At the r2SCAN level, NdNiGe3 (space group Cmmm) shows a density ρ of 7.48 g/cc, a decomposition energy (negative if stable) of 2 meV per atom and a density of states at the Fermi energy of 0.26 per eV per atom. At the r2SCAN level, gamma-TiAl shows a density ρ of 3.86 g/cc, a decomposition energy (negative if stable) of -22 meV per atom, an atomisation energy per atom of 4.58 eV/atom and a density of states at the Fermi energy of 0.76 per eV per atom. Experiment gives TiAl (L1_0, P4/mmm) a density of 3.89 g/cm³ and a cohesive energy of 4.51 eV per atom. According to r2SCAN, Sr5Ga6O14 (space group P21/c) has a density ρ of 4.93 g/cc, a decomposition energy (negative if stable) of 4 meV per atom and an atomisation energy per atom of 5.19 eV/atom. At the r2SCAN level, ZnAlSbTe (space group R3m) shows a density ρ of 4.81 g/cc, an atomisation energy per atom of 2.75 eV/atom and a density of states at the Fermi energy of 0.021 per eV per atom. At the r2SCAN level, Ti8ON3 (space group C2/m) shows a density ρ of 4.97 g/cc, a decomposition energy (negative if stable) of 20 meV per atom, an atomisation energy per atom of 6.13 eV/atom and a density of states at the Fermi energy of 0.86 per eV per atom. At the r2SCAN level, Np4Ru7Sb6 (space group Im-3m) shows a density ρ of 11.73 g/cc, a decomposition energy (negative if stable) of -15 meV per atom, an atomisation energy per atom of 5.05 eV/atom and a density of states at the Fermi energy of 0.90 per eV per atom. According to r2SCAN, Fe3CoB4 (space group Pm) has a density ρ of 7.03 g/cc, a decomposition energy (negative if stable) of 30 meV per atom, an atomisation energy per atom of 5.68 eV/atom and a density of states at the Fermi energy of 0.41 per eV per atom. At the r2SCAN level, Ba8Zr3Sb4O24 (space group Pm-3m) shows a density ρ of 6.52 g/cc, a decomposition energy (negative if stable) of 5 meV per atom and an atomisation energy per atom of 5.72 eV/atom. According to r2SCAN, La8Ir5Ag (space group I-4) has a density ρ of 9.67 g/cc, a decomposition energy (negative if stable) of 9 meV per atom, an atomisation energy per atom of 5.69 eV/atom and a density of states at the Fermi energy of 0.27 per eV per atom. At the r2SCAN level, Pt2PdSi (space group Cmcm) shows a density ρ of 14.74 g/cc, a decomposition energy (negative if stable) of 29 meV per atom, an atomisation energy per atom of 5.61 eV/atom and a density of states at the Fermi energy of 0.41 per eV per atom. According to r2SCAN+rVV10, wurtzite-stannite Cu2CdGeS4 has a density ρ of 4.68 g/cc, a decomposition energy (negative if stable) of -4 meV per atom and an atomisation energy per atom of 3.75 eV/atom. In experiments on it, the density is 4.6067 g/cm³ (orthorhombic, from X-ray cell). At the r2SCAN level, Ba2Ti6O11N2 (space group Cm) shows a density ρ of 4.71 g/cc, a decomposition energy (negative if stable) of 17 meV per atom and an atomisation energy per atom of 6.56 eV/atom. At the r2SCAN level, NaCl-type ThN shows a density ρ of 11.83 g/cc, a decomposition energy (negative if stable) of -94 meV per atom, an atomisation energy per atom of 7.09 eV/atom and a density of states at the Fermi energy of 0.51 per eV per atom. As measured, ThN (Fm-3m) has a density of 11.9 g/cm³ and a cohesive energy of 1426 kJ/mol, or 7.39 eV per atom (heats of formation). According to r2SCAN, Ti2TaC2 (space group C2/c) has a density ρ of 8.02 g/cc, a decomposition energy (negative if stable) of 71 meV per atom, an atomisation energy per atom of 7.32 eV/atom and a density of states at the Fermi energy of 0.40 per eV per atom. At the r2SCAN level, FeB-type ZrGe shows a density ρ of 7.23 g/cc, a decomposition energy (negative if stable) of -27 meV per atom, an atomisation energy per atom of 5.66 eV/atom and a density of states at the Fermi energy of 0.17 per eV per atom. According to PBEsol, SrNi2As2 (space group I4/mmm) has a density ρ of 6.88 g/cc, a decomposition energy (negative if stable) of -17 meV per atom and a density of states at the Fermi energy of 0.51 per eV per atom. At the r2SCAN+rVV10 level, Cu2CdGeTe4 (space group I-42m) shows a density ρ of 6.06 g/cc, a decomposition energy (negative if stable) of 13 meV per atom and an atomisation energy per atom of 3.16 eV/atom. Measurements on it find a density of 6.05 g/cm³ (tetragonal). At the r2SCAN level, C49 HfGe2 shows a density ρ of 10.08 g/cc, a decomposition energy (negative if stable) of -22 meV per atom, an atomisation energy per atom of 5.21 eV/atom and a density of states at the Fermi energy of 0.26 per eV per atom. According to r2SCAN, Y3BiO7 (space group Cmcm) has a density ρ of 6.42 g/cc, a decomposition energy (negative if stable) of 11 meV per atom and an atomisation energy per atom of 6.12 eV/atom. According to r2SCAN, Ca5Hg3 (space group I4/mcm) has a density ρ of 5.43 g/cc, a decomposition energy (negative if stable) of 8 meV per atom, an atomisation energy per atom of 1.96 eV/atom and a density of states at the Fermi energy of 0.80 per eV per atom. At the r2SCAN+rVV10 level, Ca3PI3 (space group I4132) shows a density ρ of 3.83 g/cc, a decomposition energy (negative if stable) of -19 meV per atom and an atomisation energy per atom of 3.84 eV/atom. According to r2SCAN, TiTe (space group P63/mmc) has a density ρ of 6.29 g/cc, a decomposition energy (negative if stable) of 57 meV per atom, an atomisation energy per atom of 4.24 eV/atom and a density of states at the Fermi energy of 0.48 per eV per atom. According to r2SCAN, Hf4N3 (space group R3m) has a density ρ of 13.57 g/cc, a decomposition energy (negative if stable) of 53 meV per atom, an atomisation energy per atom of 7.39 eV/atom and a density of states at the Fermi energy of 0.38 per eV per atom. According to r2SCAN, Ta5Ga2Si (space group I4/mcm) has a density ρ of 13.63 g/cc, a decomposition energy (negative if stable) of 33 meV per atom, an atomisation energy per atom of 6.66 eV/atom and a density of states at the Fermi energy of 0.40 per eV per atom. At the r2SCAN level, URhSi2 (space group Pnma) shows a density ρ of 9.50 g/cc, a decomposition energy (negative if stable) of -32 meV per atom, an atomisation energy per atom of 5.86 eV/atom and a density of states at the Fermi energy of 0.22 per eV per atom. According to r2SCAN, Sc6Fe2Pb (space group Immm) has a density ρ of 5.11 g/cc, a decomposition energy (negative if stable) of 47 meV per atom, an atomisation energy per atom of 4.22 eV/atom and a density of states at the Fermi energy of 0.69 per eV per atom. At the r2SCAN level, HfTa3Si2 (space group Fmm2) shows a density ρ of 13.04 g/cc, a decomposition energy (negative if stable) of 34 meV per atom, an atomisation energy per atom of 7.22 eV/atom and a density of states at the Fermi energy of 0.54 per eV per atom. At the r2SCAN level, Ti3VC4 (space group R-3m) shows a density ρ of 5.14 g/cc, a decomposition energy (negative if stable) of 12 meV per atom, an atomisation energy per atom of 7.02 eV/atom and a density of states at the Fermi energy of 0.29 per eV per atom. According to r2SCAN, Zr4BN (space group Imma) has a density ρ of 6.12 g/cc, a decomposition energy (negative if stable) of 51 meV per atom, an atomisation energy per atom of 6.53 eV/atom and a density of states at the Fermi energy of 0.34 per eV per atom. According to r2SCAN+rVV10, InAl2P3 (space group Imm2) has a density ρ of 3.30 g/cc, a decomposition energy (negative if stable) of 4 meV per atom and an atomisation energy per atom of 4.06 eV/atom. At the r2SCAN level, SrGa2O4 (space group P21/c) shows a density ρ of 4.81 g/cc, a decomposition energy (negative if stable) of -17 meV per atom and an atomisation energy per atom of 5.15 eV/atom. According to r2SCAN, rhombohedral Sb2Te3 (space group R-3m) has a density ρ of 6.08 g/cc, a decomposition energy (negative if stable) of -36 meV per atom and an atomisation energy per atom of 2.51 eV/atom. Experiment gives it a density of 6.5 g/cm³ (300 K) and a cohesive energy of 2.53 eV per atom (heats of formation).